Computed values

Compound  Case  Method  Remark  ΔV_vac relative to the unmodified surface, referenced to the bulk-like potential in the slab interior [eV]
initially bare Ge(100), with buckled dimers (p(2×2)), after adsorbing 4.7 I per nm²  1.28 nm² cell  rev-vdW-DF2//r2SCAN+rVV10  r2SCAN+rVV10 missed its lab check on level shifts  0.64